DFT results

Crystal & Case & Theory & Remark & Principal ¹¹B hyperfine value (smallest in size) [MHz] & Principal ¹¹B hyperfine value (middle in size) [MHz] & Principal ¹¹B hyperfine value (largest in size) [MHz] & Core-polarization part of the isotropic ¹¹B hyperfine coupling [MHz] \\
\hline
c-boron nitride & N antisite on the B site (NB), charge -1, spin 1/2, about Cs symmetry, nucleus: B with 4 N at 1.54 to 1.56 Å, 4.23 Å from the atom with the most spin, mean of 2 alike & HSE06 & in a test radical the isotropic part was over 25% off the all-electron value & 1.88 & 2.52 & 5.09 & -0.13 \\